amorphous oxide with a metal composition of In:Ga:Zn = 1:1:4, O atom (bonded to 1 Ga and 2 Zn; 2.89 Å from the defect) at an O vacancy holding one H (charge +1; as H on metal; the missing O was bonded to 1 In, 1 Ga and 2 Zn; nearest metals Ga at 1.8 Å, Zn at 2.0 Å, In at 2.5 Å, Zn at 2.6 Å and Ga at 3.2 Å) by r2SCAN meta-GGA (remark: such values missed their lab check; a learned potential made the glass) → ¹⁷O quadrupole coupling constant (C_Q) 5.68 MHz, quadrupolar asymmetry parameter ηQ 0.87
silicon(IV) oxide (SiO2) (P3121), cleavage along the (11-20) plane, alpha-quartz phase, O termination on both faces, corrugated cut with an interlock depth of 1.05 Å by r²SCAN+rVV10 on r²SCAN geometries (remark: not checked against measurements) → σ_max of the rigid traction–separation curve (estimated at the r²SCAN peak position) 55.6 GPa